The reaction Mo(NtBu)2(NMe2)2 → Mo(NtBu)(NMe2)2* + NtBu* (Mo(NtBu)2(NMe2)2 = bis(tert-butylimido)bis(dimethylamido)molybdenum) at a full inhibitor layer of pyridine (bound by pyridine → C5H4N* + ½ H2; 4.6 per nm²) on bare Mo(110) (1.54 nm² cell, gas at 10 Pa) was studied in transition-state theory on r2SCAN+rVV10 (remark: not checked against measurements; from a constrained structure, not a true saddle; the final products' energy is unknown; the inhibitors move aside, over an unknown barrier; with estimated vibrations), where its base-10 logarithm of the per-site net rate in s⁻¹ at 150 °C, assuming no competing reactions equals -103.6, its base-10 logarithm of the per-site net rate in s⁻¹ at 250 °C, assuming no competing reactions equals -85.0 and its base-10 logarithm of the per-site net rate in s⁻¹ at 350 °C, assuming no competing reactions equals -72.4.
the first intermediate in the aqueous cleavage of the Si-O bond of Si(OH)F2-OSiH3 (a cluster model of SiO2) by NH2OH (by its O) (3 further explicit waters, etchant at 1 mol/L, associative path; at this point: adduct) was studied in B3LYP-D4/C-PCM, where its silicon–oxygen separation along the bond to the leaving group equals 1.656 Å.
Within a collision-limit estimate on r2SCAN-D4//PBE0-D3(BJ), the gas-phase reaction Al(guan)3 → Al(guan)2 + guan (guan: N,N'-diisopropyl-2-dimethylamidoguanidinato) (remark: not checked against measurements) is found to have an upper bound on log10(k∞/s⁻¹) at 200 °C of -20.3, an upper bound on log10(k∞/s⁻¹) at 300 °C of -12.8 and an upper bound on log10(k∞/s⁻¹) at 400 °C of -7.6.
Within ωB97M-V//ωB97X-D3(BJ), the gas-phase dissociation GeH2(NMe2)⁻ → GeH2⁻ + NMe2 (remark: not checked against measurements) is found to have an E_diss at 0 K of 2.55 eV.
the reaction SiCl(CH3)2* → SiClCH3* + CH3* on Ru(0001) was studied in rev-vdW-DF2, where its r(Si···C) of the scissile bond in the transition structure equals 2.21 Å, its imaginary frequency of the transition state (magnitude, rigid slab) equals 172 cm^-1, its Bader charge on the adsorbate in the transition state (net) equals 0.09 e and its ZPE correction to Ea,fwd equals -0.04 eV.
The reaction Si-CH3 + H2O → Si-OH + CH4 of one molecule with one Si-CH3 bond in porous methylated silica glass (SiCOH) containing two CH3 groups per three Si (modeled by Si27C18O45H54) (for one 1.83 Å Si–C bond selected for low transition-state energy, attacked Si coordinated by 3 O and 1 C, leaving C by 3 H and 1 Si, at 110°, 110° and 112° to the breaking bond) was studied in transition-state theory on r2SCAN+rVV10 (remark: not checked against measurements; the glass is a bond-switching model; may be several orders of magnitude too high; no tunnelling or back reaction), where its base-10 logarithm of the unimolecular rate constant in s⁻¹ for reaction of the pre-reactive complex at 25 °C equals -20.7 and its log10 of the reaction rate per bond in s⁻¹ at 25 °C, in equilibrium with the gas at 1 bar equals -21.7.
gaseous SbMe2(iPr)⁺ (doublet, cation of: isopropyldimethylantimony) was studied in ωB97X-D3(BJ), where its shortest central atom–ligand distance d(Sb–C) equals 2.104 Å, its center-to-ligand d_max(Sb–C) equals 2.142 Å, its C-Sb-C bond angle (min.) equals 106 degrees and its maximum C–Sb–C valence angle equals 110 degrees.
A native Si interstitial in alpha-quartz silicon(IV) oxide (lowest-energy structure taken separately for each charge) was studied in DD-r2SCAN (remark: a doubtful state; not checked against measurements), where its ε(4+/2+) − Ev equals 3.94 eV.
the reaction Mo((CH3)3CN)* → MoN* + CH3C(CH3)CH3* on Mo/N-terminated β-Mo2N(001) was studied in harmonic transition-state theory on rev-vdW-DF2 (remark: this method missed its lab check on barriers; the barrier may be too low, as DFT didn't follow the whole path), where its base-10 logarithm of the per-site reverse rate constant in s⁻¹ at 300 °C and unit coverages equals 0.2.
Within harmonic free energies on optB88-vdW//rev-vdW-DF2, an adlayer of NH3 on Co(0001) (0.85 nm² cell) (remark: not checked against measurements; rough, and ignores reactions) is found to have a thermodynamic equilibrium coverage (T = 200 °C, p = 10 Pa NH3) of 0.0 per nm², a thermodynamic equilibrium coverage (T = 300 °C, p = 10 Pa NH3) of 0.0 per nm² and a thermodynamic equilibrium coverage (T = 400 °C, p = 10 Pa NH3) of 0.0 per nm².
Within r2SCAN+rVV10, an unsupported monoclinic θ-Al2O3(001) film (C2/m, 6 cation layers) (indexed on a 11.8 × 2.9 × 5.6 Å cell, 2×1 cell, with 1 × (3 O replaced by 2 N) on each face per 34 Å² cell) (remark: the same calculation in HSE06 missed its lab check; the k-mesh can miss a band edge) is found to have an IP (bulk VBM, average of both sides) of 7.79 eV.
Within HSE06-D3(BJ)//r2SCAN+rVV10, the etch step (*Si)(*SiH)2SiH + H2(g) → (*SiH)2SiH2 + *SiH (H2 breaking the Si-Si back bond) on H/Si(110) at a coverage of one H on every top-layer Si atom (cell area 1.25 nm²) (remark: not checked against measurements) is found to have a reactant adsorption energy (negative if bound) of -0.05 eV and an E_rxn (product minus isolated reactants) of 0.45 eV.
Within r²SCAN, the Σ17 (410)[001] symmetric tilt grain boundary in bcc W (remark: this method missed its lab check) is found to have a γGB of 2.733 J m⁻² and an area-normalised excess volume of 0.29 Å.
Within scalar-relativistic r2SCAN, a pair of neutral Lu and Os atoms in vacuum (lowest-energy spin-unrestricted solution found) is found to have a net number of unpaired spins at a separation of 1.2 Å of 1, a net number of unpaired spins at a separation of 1.3 Å of 1, a net number of unpaired spins at a separation of 1.4 Å of 1, a net number of unpaired spins at a separation of 1.5 Å of 1, a net number of unpaired spins at a separation of 1.6 Å of 1 and a net number of unpaired spins at a separation of 1.8 Å of 1.
An O atom (neighbours Ga at 1.83 Å (which has 4 O), Zn at 1.99 Å (4 O), In at 2.06 Å (4 O); 2.72 Å from the defect) at an O vacancy (charge +1; the missing O was bonded to 3 In; nearest metals In at 1.9 Å, In at 2.0 Å, In at 2.6 Å, Ga at 2.9 Å and In at 3.1 Å) in a-InGaZnO4 at a low density of 5.53 g/cm³ was studied in LAK on r2SCAN geometries (remark: not checked against measurements; a learned potential made the glass; this form is never the stable one in HSE06), where its isotropic hyperfine interaction constant of the ¹⁷O nucleus equals -46.8 MHz, its principal ¹⁷O HFCC (smallest in magnitude) equals -32.3 MHz, its oxygen-17 principal hyperfine parameter A of intermediate magnitude equals -32.6 MHz and its ¹⁷O hyperfine tensor eigenvalue of greatest magnitude equals -75.4 MHz.
The reaction RuO4 → RuO4* (in which the surface's Si-N bond parts) at a full inhibitor layer of 2,2,6,6-tetramethyl-3,5-heptanedione (enol) (bound by Hthd + NH2* → C11H19O2* + NH3; 1.7 per nm²) on amorphous Si3N4 film surface with NH2 and NH site densities of 4.3 and 4.3 nm⁻², respectively (supercell area 1.16 nm², p_gas = 10 Pa) was studied in transition-state theory on r2SCAN+rVV10 (remark: not checked against measurements; a structure isn't fully relaxed; from a constrained structure, not a true saddle; its edge-sharing tetrahedra may be unusually reactive; its electronic state is in doubt; one patch of a glass that a learned potential made; other bonds change too; the final products' energy is unknown; the slab has a lower form; with estimated vibrations), where its base-10 logarithm of the per-site net rate in s⁻¹ at 150 °C, assuming no competing reactions equals -35.8, its base-10 logarithm of the per-site net rate in s⁻¹ at 250 °C, assuming no competing reactions equals -28.8 and its base-10 logarithm of the per-site net rate in s⁻¹ at 350 °C, assuming no competing reactions equals -24.0.
The reaction Al-O + H2O → Al-OH + H-O of one molecule with one Al-O bond in amorphous MgAl2O4 (at one 1.75 Å bond picked for a low product, with the attacked Al bonded to 4 O, and the leaving O to 2 Al and 1 Mg at angles of 96° and 132° to the bond) was studied in r2SCAN+rVV10 (remark: a learned potential made the glass; other bonds change too; the molecule falls apart with no barrier; the attacked bond doesn't fully break; includes a lasting rearrangement of the glass), where its ZPE(products) − ZPE(free reactant molecule) − ZPE(empty glass) equals 0.13 eV.
the (0001) hcp Os/(110) bcc Mo heterojunction (sequence from the lowest layer up, 15:14 near-coincidence of surface cells, strains within 0.7%, 11° rotation between one crystal's close-packed rows and the next's) was studied in LAK + Landauer transport (remark: the same calculation in r2SCAN missed its lab check; an idealized interface), where its resistance–area product (RA) equals 0.992 fΩ m², its average probability that an electron coming from the lower Os is reflected equals 60.4 %, its R̄ (incident from top Mo) equals 50.3 % and its G/A (Landauer) equals 0.5580 ×10¹⁵ S/m².
Within HSE, aluminum on the gallium site with added hydrogen near the interface of a-SiO2 on a-InGaZnO4 (distance from interface 1 into the amorphous InGaZnO4: 2.6 Å) (remark: one site in one model; not checked against measurements) is found to have a binding energy (positive if bound) relative to interstitial H 6.0 Å into the amorphous InGaZnO4, Fermi level at the VBM of amorphous InGaZnO4 of 0.16 eV, a H binding energy relative to interstitial H 6.0 Å into a-InGaZnO4, positive if bound, EF at midgap of a-InGaZnO4 of 0.16 eV and an Eb(H) referenced to H interstitial 6.0 Å inside a-InGaZnO4, bound > 0, EF = EC of a-InGaZnO4 of 0.16 eV.
An O atom (bonded to 1 In and 3 Zn; 2.84 Å from the defect) at interstitial H (charge +1; as a hydroxyl; nearest metals Zn at 2.3 Å, Zn at 2.4 Å, Zn at 2.4 Å, Zn at 2.5 Å and Zn at 2.9 Å) in a-InZnO (In:Zn = 1:5) was studied in r²SCAN (remark: such values missed their lab check; a learned potential made the glass; includes a lasting rearrangement of the glass), where its nuclear quadrupole coupling constant C_Q of ¹⁷O equals 2.24 MHz and its asymmetry ηQ of the quadrupole coupling tensor equals 0.61.
the gas-phase dissociation ScMe2 → ScMe + CH3 was studied in r2SCAN-D4//ωB97X-D3(BJ) (remark: not checked against measurements), where its bond dissociation energy at 0 K equals 2.56 eV.
The reaction Si-H + H2O → Si-OH + H2 of one molecule with one Si-H bond in amorphous hydrogenated silicon carbonitride (a-SiCN:H) containing 21 at.% hydrogen (Si46N32C26H28 model) (at one 1.49 Å bond picked as typical, with the attacked Si bonded to 1 H, 1 N and 2 C, and the leaving H to 1 Si, with the molecule beside it, before it reacts) was studied in r2SCAN+rVV10 (remark: the glass is a bond-switching model; other bonds change too), where its interatomic distance from the attacked Si center to the leaving-group H equals 1.56 Å, its Si(attacked)–O(molecule) distance equals 3.59 Å, its separation between the incoming molecule's O and the transferred H equals 0.98 Å and its H···H separation (leaving atom to transferred atom) equals 2.81 Å.
Within transition-state theory on rev-vdW-DF2//r2SCAN+rVV10, the reaction [C6H6N]* + MoCl5 → Cl* + [C6H6N]MoCl4* at a full inhibitor layer of aniline (bound by aniline + OH* → C6H6N* + H2O; 2.3 per nm²) on hydroxylated m-ZrO2(-111) slab carrying 4.5 bridging OH per nm² (supercell area 1.33 nm², p_gas = 10 Pa) (remark: not checked against measurements; from a constrained structure, not a true saddle; in the adsorbed product the ligand only bridges to the surface; the product can fall back, so it assumes a further step that takes 1 s; with estimated vibrations) is found to have a base-10 logarithm of the per-site net rate in s⁻¹ at 250 °C, assuming no competing reactions of -0.1, a base-10 logarithm of the per-site net rate in s⁻¹ at 400 °C, assuming no competing reactions of -2.6 and a base-10 logarithm of the per-site net rate in s⁻¹ at 550 °C, assuming no competing reactions of -4.6.
Within HSE, As incorporated on the Ta sublattice in B-tantalum(V) oxide (C2/c, monoclinic) (remark: the carriers may be the host's own; a charge may not be stable) is found to have a highest stable charge state of 2 e.